crystal & method & closest Al separation at the energetically most favourable adsorption site [Å] & adatom height at the lowest-energy site, relative to the outermost atom of the clean surface [Å] & Bader charge at the preferred adsorption site [e] & Hirshfeld spin moment (absolute value) of the adsorbed atom at its global-minimum adsorption site [Bohr magnetons] & energy in the hcp hollow less that in the fcc hollow [eV] \\
\hline
one adsorbed Cu atom on a (111)-oriented Al substrate compressed by 3% along both in-plane directions & r2SCAN+rVV10 & 2.38 & 1.74 & -1.18 & 0.00 & 0.000 \\